First-principles data

formula	case	functional	remark	result
the 180° domain wall on (010) in polar orthorhombic (Pca21) Hf0.5Zr0.5O2	with the tetragonal pattern reversed and the polar layers shifted by half a cell, cations ordered in planes that alternate along c, at -1% biaxial strain across the polar axis	HSE06 on r²SCAN+rVV10 geometries	not checked against measurements	calculated band-gap energy (of a single domain, on the supercell's k-mesh) 5.64 eV; calculated band-gap energy (with the walls, on the supercell's k-mesh) 5.29 eV; valence-band edge shift with respect to the single domain 0.21 eV; CBM relative to the single-domain CBM -0.14 eV
layered hexagonal (held flat) Al0.75Sc0.25N with Zn on 4.17% of the cation sites and O on 4.17% of the anion sites	stress-free, one quasi-random Al34Sc12Zn2N46O2 cell	DFT-r2SCAN	the same calculation in HSE06 missed its lab check	calculated band-gap energy (counting any defect levels) 2.21 eV
P42/nmc tetragonal ZrO2, Al on 6.25% of cation sites, compensating O vacancies on 1.56% of O sites	εxx = εyy = +3% referred to the polar phase's (111) plane, this phase's own lowest-energy orientation, one SQS realization, Zr30Al2O63	DFT-r2SCAN	not checked against measurements; the tetragonal cell is distorted, and is tetragonal only on average	calculated band-gap energy (counting any defect levels) 4.39 eV
wurtzite GaN with Y on 16.7% of the cation sites	stress-free, one quasi-random Ga40Y8N48 cell, lowest unconstrained path found for polarization reversal in 48 formula units	HSE06 on r²SCAN+rVV10 geometries	-	calculated band-gap energy (at the transition state) 2.86 eV
B4 Al0.75Sc0.25N with 4.17% As occupancy of the anion site	stress-free, Al36Sc12N46As2 SQS supercell, one configuration	DFT (LDA)	the same calculation in HSE06 missed its lab check	calculated band-gap energy (counting any defect levels) 2.42 eV
wurtzite GaN with 8.33% La on the cation sublattice	stress-free, Ga44La4N48 SQS supercell, one configuration	HSE06 on r²SCAN+rVV10 geometries	this method missed its lab check	calculated band-gap energy (counting any defect levels) 2.80 eV
rutile TiO2 with 2 Al_Ti and 1 V_O per 8-f.u. cell	lowest-energy config. found, (100) film, ε_biaxial = -2%, SG P1	DD-PBE0 on r²SCAN+rVV10 geometries	not checked against measurements	calculated band-gap energy 3.82 eV
polar o-Hf0.5Zr0.5O2 with 6.25% of the cations replaced by Ge	(111) thin film, in-plane biaxial strain 0%, one Hf15Zr15Ge2O64 quasirandom supercell, homogeneous ferroelectric switching along the Pbcm path in which O²⁻ penetrates the cation planes	HSE06 on r²SCAN+rVV10 geometries	-	calculated band-gap energy (at the transition state) 5.19 eV
antipolar orthorhombic (Pbca) Hf0.5Zr0.5O2 with Sc on 6.25% of the cation sites, compensating vacancies on 1.56% of the O sites and uncompensated vacancies on 3.12% of the O sites	stress-free, one quasi-random Hf15Zr15Sc2O61 cell	HSE06 on r²SCAN+rVV10 geometries	not checked against measurements	calculated band-gap energy (counting any defect levels) 1.43 eV
Sr-substituted Pbca Hf0.5Zr0.5O2 (antipolar orthorhombic), Sr/(all cations) = 6.25%, compensating O vacancy site fraction = 3.12%	stress-free, Hf15Zr15Sr2O62 SQS supercell, one configuration	HSE06 on r²SCAN+rVV10 geometries	not checked against measurements	calculated band-gap energy (counting any defect levels) 5.48 eV
monolayer GaS on a polar monolayer of α-In2Se3	2×2 on √3×√3 cells, rotated by 30°, the polar layer strained to fit, the polar layer's dipole towards GaS, which lies on its fourfold side	HSE06 on r²SCAN+rVV10 geometries	not checked against measurements	calculated band-gap energy 1.47 eV
Lu-doped layered hexagonal Ga0.75Sc0.25N (16.7% of cation sites, layers held flat)	stress-free, Ga28Sc12Lu8N48 SQS supercell, one configuration	DFT (LDA)	the same calculation in HSE06 missed its lab check	calculated band-gap energy (counting any defect levels) 1.48 eV